We ran rev-vdW-DF2 on an ordered monolayer of the carboxylic acid C13H23F3O2 (R-COOH → RCOO* + H*, R = 12,12,12-trifluorododecyl, H* on a surface anion) on bare monoclinic HfO2(001) (2.53 molecules per nm², 2 per cell) (remark: this kind of calculation missed its lab check; such changes were mostly too negative; the surface may rebuild to a lower form; includes a rearrangement of the surface) and found that its change in work function on coating (the step in the vacuum level, with no band bending) is -0.64 eV.
We ran PW6B95-D3(BJ)//ωB97X-D3(BJ) on the gas-phase conversion of RhCl3 to Rh(CH3S)Cl2 via protonolysis by CH3SH with release of HCl (remark: the same calculation in ωB97M-V missed its lab check on activation energies; a ground state's spin is unsure) and found that its activation enthalpy at 298 K (from separated reactants, triplet path) is -66.1 kJ/mol.
When H2O2* + O* → OOH* + OH* on Mo(110) (10.7 O/nm² precoverage) (A = 1.12 nm²) is calculated with optB88-vdW//rev-vdW-DF2 (remark: not checked against measurements; an adsorbed state may be short-lived; a bond is so stretched that an adsorbate may be little more than its pieces; a pose with a barely broken bond is lower; includes a transfer of charge that depends on the cell, and is probably overstated; the layer has a lower arrangement that the search missed), the reaction energy (each species adsorbed separately) is -0.64 eV.
When Os at the Si position in β-Si3N4 (charge -1, spin 1/2, about Cs symmetry, nucleus: Si with 4 N at 1.67 to 1.78 Å, 2.71 Å from the atom with the most spin) is calculated with r2SCAN on HSE06 geometries, the net spin on the atom (in its Voronoi cell) is 0.003 electrons.
We ran rev-vdW-DF2 on a single Fe adatom on monolayer MoTe2 (remark: the same calculation in r2SCAN+rVV10 missed its lab check on barriers; assumes that the spin changes freely along the path) and found that its hopping diffusion barrier in the easiest direction is 0.836 eV.
When a complex of Cu at the Zn position and Mg at the Zn position in wurtzite ZnO (P63mc, no. 186) (charge +1, spin 1, about C1 symmetry, nucleus: O with 1 Cu at 1.89 Å and 3 Zn at 1.99 to 2.04 Å, 1.89 Å from the atom with the most spin) is calculated with r2SCAN on HSE06 geometries, the quadrupole coupling eQVzz/h of ¹⁷O is -1.62 MHz and the net spin on the atom (in its Voronoi cell) is 0.151 electrons.
When rhombohedral InGaZnO4 (R3m) with Se substituting for 11.1% of the Ga (1.4×10²¹ dopants per cm³) (Ga/Zn layer-ordered crystal, periodic neutral dopants on Cs sites, pristine r2SCAN cell, no SOC) is calculated with r²SCAN (remark: not checked against measurements; another form is close in energy, and other methods may prefer it; other states lie between the host-like edges), the calculated change in the band gap on doping (between the host-like band edges) is 0.394 eV.
When interstitial C in baddeleyite (ZrO2) (total magnetization (μB): 1 for q = -3, 0 for q = -4, metastable minimum for q = -3) is calculated with HSE06 (remark: one charge is never the lowest (negative U); the same atoms are lower as another defect), the transition level above valence band (-3/-4) is 3.45 eV and the transition level below conduction band (-3/-4) is 1.84 eV.
We ran DD-RSH-CAM on Pt at the Dy position in cubic Dy2O3 (24d Wyckoff site with 6 oxygen neighbors, average site–O distance 2.28 Å) (remark: spin-orbit coupling matters here, and is left out; less sure for a partly filled d or f shell; a charge may not be stable; the host's gap may be too wide) and found that its transition level above valence band (+1/0) is 3.44 eV, its transition level below conduction band (+1/0) is 3.29 eV, its transition level above valence band (0/-1) is 3.53 eV and its transition level below conduction band (0/-1) is 3.20 eV.
When an O atom (bonded to 1 In and 2 Ga; 3.43 Å from the defect) at an O vacancy holding one H (charge +1; as H on metal; the missing O was bonded to 3 Ga; nearest metals Ga at 1.8 Å, Ga at 2.0 Å, Ga at 2.5 Å, Ga at 3.4 Å and In at 3.6 Å) in amorphous indium gallium zinc oxide with an atomic ratio of In:Ga:Zn = 1:4:1 is calculated with HSE06 on r2SCAN geometries (remark: such values missed their lab check; a learned potential made the glass), the quadrupole coupling C_Q of ¹⁷O is 4.03 MHz.
When a complex of In at the Ga position and Zn at the Ga position in beta-Ga2O3 (C2/m, no. 12) (charge 0, spin 1/2, on the Ga site with 4 O at a mean 1.84 Å and the Ga site with 6 O at a mean 2.00 Å, about Cs symmetry, nucleus: O with 2 Ga at 1.80 to 1.88 Å and 1 Zn at 1.88 Å, 2.98 Å from the atom with the most spin, mean of 2 alike) is calculated with PBEsol on HSE06 geometries, the isotropic ¹⁷O hyperfine coupling a is -2.43 MHz, the axial ¹⁷O hyperfine coupling b (A∥ = a + 2b) is -5.45 MHz, the quadrupole coupling eQVzz/h of ¹⁷O is 6.17 MHz and the net spin on the atom (in its Voronoi cell) is 0.050 electrons.
We ran r²SCAN on a Zn atom (bonded to 4 O; 3.72 Å from the defect) at an O vacancy holding two H (charge +2; as one H on metal and a hydroxyl; the missing O was bonded to 3 In and 1 Zn; nearest metals In at 2.0 Å, Zn at 2.3 Å, In at 2.4 Å, In at 2.8 Å and Zn at 2.8 Å) in amorphous In-Ga-Zn oxide (In:Ga:Zn = 2:1:3) (remark: not checked against measurements; a learned potential made the glass; without the cell's charged background, about 0.2 eV higher per unit of positive charge; with the core hole its sign may differ) and found that its initial-state Zn 1s binding-energy shift (relative to its element's mean in the defect-free film) is 0.55 eV and its initial-state Zn 1s binding-energy shift (relative to the same atom without the defect) is -0.05 eV.
When a complex of Al at the La position and a native O interstitial in hexagonal La2O3 (charge +1, spin 1/2, about C1 symmetry, nucleus: La with 7 O at 2.34 to 2.72 Å, 4.79 Å from the atom with the most spin) is calculated with DD-PBE0 on HSE06 geometries, the net spin on the atom (in its Voronoi cell) is 0.004 electrons.
We ran r2SCAN molecular dynamics on the recoil ejection of Co from the surface of clean (0001) surface of cobalt (one trajectory, outermost Co atom holding 9 Co-Co bonds to the surface given 8.514 eV at 50° from the outward surface normal, random unshadowed azimuth, cell area 0.63 nm², T = 0 K) and found that its kinetic energy of the Co along the normal (at 117.78 fs) is 0.98 eV, its kinetic energy of the Co along the normal (at 148.63 fs) is 0.55 eV and its kinetic energy of the Co along the normal (at 194.07 fs) is 0.29 eV.
We ran DD-r2SCAN on C on Si's site next to a vacancy of O in alpha-quartz SiO2 (P3221) (net spin 0 μB at charge +2 and 1 μB at charge +1, in a metastable form at charge +1) (remark: one charge is never the lowest (negative U); an unsure charge correction) and found that its transition level above valence band (+2/+1) is 6.03 eV and its transition level below conduction band (+2/+1) is 4.55 eV.
When the band of the C-C stretch of CH bonded to two C and Rh (mixed with the bend of CH bonded to two C and Rh; skeletal bend at CH bonded to two C and Rh; the 3rd highest in wavenumber of 3 such; one mode per cell) at the reacting site after the step RuCp2 → Ru(C5H5)* + C5H5* on adsorbate-free Rh(111) (simulation cell of 1.0 nm²) is calculated with PBEsol (remark: such values missed their lab check in r2SCAN+rVV10; the product may have lower forms), the harmonic wavenumber is 913 cm-1.
We ran ωB97X-D3(BJ) on the gas-phase protolysis Ni(CH2CHCH2)Cp + CH3CH(CH3)OH → Ni(CH3CH(CH3)O)Cp + CH3CHCH2 and found that its Ni-O distance (new bond in the first product) is 1.75 Å, its Ni-O Mayer bond order (new bond in the first product) is 0.98, its Hirshfeld charge on the Ni in the first product is 0.30 e, its H-C distance (new bond in the second product) is 1.10 Å and its H-C Mayer bond order (new bond in the second product) is 0.96.
When Si3Ge (P-4m2) with In on 0.521% of the Si sites (1.9×10²⁰ cm⁻³) (ordered alloy, periodic array of neutral dopants, site beside 2 Si and 2 Ge, at the undoped r2SCAN lattice, site symmetry mm2, no spin-orbit coupling) is calculated with TASK on r2SCAN geometries (remark: the same calculation in HSE06 missed its lab check; another form is close in energy, and other methods may prefer it), the calculated change in the band gap on doping (between the host-like band edges) is -0.064 eV.
We ran HSE06//r2SCAN+rVV10 on Si(111) terminated with 1 ML F (one per top Si atom) and carrying an extra 1.7 F/nm² (cell area 1.15 nm²) (remark: a rebuilt layer, which a real surface needn't reach; r2SCAN+rVV10 missed its lab check on level shifts) and found that its shift of the vacuum level from the unmodified surface (against the potential deep in the slab) is 0.00 eV.
We ran harmonic transition-state theory on optB88-vdW//rev-vdW-DF2 on the reaction Al(C2H5)2(dmap)* → Al(C2H5)(dmap)* + C2H5* on Al-terminated Ni2Al3(10-11) (dmap: 1-dimethylamino-2-propoxide) (remark: the same calculation in rev-vdW-DF2 missed its lab check on barriers; no saddle was found on the path) and found that its log10 of the forward rate constant in s⁻¹ (200 °C) is 8.4, its log10 of the forward rate constant in s⁻¹ (300 °C) is 9.3, its log10 of the forward rate constant in s⁻¹ (400 °C) is 9.9, its log10 of the backward rate constant in s⁻¹ (300 °C, per site at unit coverages) is 3.5 and its log10 of the reaction probability per collision from the gas (300 °C) is 0.0.
When Re at the Ga position in monoclinic ordered Ga0.125Al0.875N (Cm, no. 8) (ordered alloy) is calculated with DD-RSH-CAM, the distance from the Re atom to its nearest neighbour, N (charge +4) is 1.80 Å, the displacement of the Re atom from the lattice site (charge +4) is 0.04 Å, the distance from the Re atom to its nearest neighbour, N (charge +3) is 1.84 Å, the displacement of the Re atom from the lattice site (charge +3) is 0.06 Å, the distance from the Re atom to its nearest neighbour, N (charge +2) is 1.90 Å and the displacement of the Re atom from the lattice site (charge +2) is 0.10 Å.
When the cleavage of the Si–Si bond in the Si cluster model SiH2(SiH3)-SiH3 by aqueous HF2⁻ (microsolvated by 2 extra waters, 1 mol/L etchant, associative route) is calculated with ωB97M-V/SMD//B3LYP-D4 (remark: this method missed its lab check; in ωB97M-V/SMD it lies below a neighboring minimum, so is no barrier from that side), the Gibbs energy of the second transition state relative to the separated reactants (Si-Si breaks, 25 °C) is 92.8 kJ/mol.
We ran r²SCAN on cubic GaP (F-43m, no. 216) (sheared along [11-2] on (111), cell otherwise free to relax) and found that its lowest phonon frequency (over a small supercell's wavevectors without the translations, negative if imaginary, at 31.5% shear strain) is 2.28 THz.
When an In atom (bonded to 6 O; 3.16 Å from the defect) at interstitial H (charge +1; as a hydroxyl; nearest metals Ga at 2.4 Å, In at 2.6 Å, Ga at 2.6 Å, In at 2.9 Å and In at 2.9 Å) in amorphous indium gallium zinc oxide with an atomic ratio of In:Ga:Zn = 3:1:1 is calculated with r²SCAN (remark: such values missed their lab check, which had only other elements; a learned potential made the glass), the quadrupole coupling C_Q of ¹¹⁵In is 162 MHz and the field-gradient asymmetry η is 0.84.